First-principles data

GaAsHI (P3m1); r2SCAN+rVV10; formation energy -0.28 eV per atom